First-principles data

Task: estimate the SCAN result for the neutral Ag_Li defect (next to 4 Al and 4 Li) in AlAgLi2 [F-43m] (periodic cell with 32 atoms).
Answer: D(E) averaged from about 0.4 eV below to about 0.4 eV above EF 0.310 states/eV per atom

Q: What does GGA-PBE give for Ta3Ti3C4N2 [P4mm]?
A: The D(E) averaged from about 0.4 eV below to about 0.4 eV above EF is 0.360 states/eV per atom.

Task: estimate the r2SCAN+SOC result for Sn3La5 [P6_3/mcm].
Answer: D(E) averaged from about 0.4 eV below to about 0.4 eV above EF 0.900 states/eV per atom

Task: estimate the rVV10 result for the neutral V_Te defect in SnPbSe2Te [R3m] (periodic cell with 35 atoms).
Answer: D(E) averaged from about 0.4 eV below to about 0.4 eV above EF 0.535 states/eV per atom

Task: estimate the GGA-PBEsol result for Ir2Pt2GeSi3 [Pm].
Answer: D(E) averaged from about 0.4 eV below to about 0.4 eV above EF 0.167 states/eV per atom

Q: What does LAK give for Ta2HfC3 [P2/m]?
A: The D(E) averaged from about 0.4 eV below to about 0.4 eV above EF is 0.261 states/eV per atom.

Q: What does GGA-PBEsol give for CuMn3N [R-3m] (remark: not the ground state)?
A: The D(E) averaged from about 0.4 eV below to about 0.4 eV above EF is 1.123 states/eV per atom, the DOS spin polarization near EF is -7.27 % and the maximum spin magnetic moment on a single atom is 1.495 μB.
Experimentally, CuMn3N (tetragonal, P4/mmm) has an ordered moment of 1.12 μB (for Mn, Mn III site, approximate).

Q: What does GGA-PBE give for FeNi2ZnAl2 [Pm]?
A: The D(E) averaged from about 0.4 eV below to about 0.4 eV above EF is 0.611 states/eV per atom, the DOS spin polarization near EF is -11.93 % and the maximum spin magnetic moment on a single atom is 0.784 μB.

Q: What does RPBE give for the (11-20) surface of SrPtAs [P63/mmc] (6.3 Å film) (remark: doubtful)?
A: The D(E) averaged from about 0.4 eV below to about 0.4 eV above EF is 0.854 states/eV per atom.

Q: What does GGA-PBE give for the Co_Mn defect in Cu2Sb-type AlMnGe (25% Co doping)?
A: The D(E) averaged from about 0.4 eV below to about 0.4 eV above EF is 0.481 states/eV per atom, the DOS spin polarization near EF is -27.68 %, the total spin moment per cell is 4.332 μB and the maximum spin magnetic moment on a single atom is 1.720 μB.

Task: estimate the vdW-DF2 result for Ni4CoSi10 [C2/m].
Answer: D(E) averaged from about 0.4 eV below to about 0.4 eV above EF 0.283 states/eV per atom

Task: estimate the GGA-PBEsol result for In2Pt [Fm-3m].
Answer: D(E) averaged from about 0.4 eV below to about 0.4 eV above EF 0.416 states/eV per atom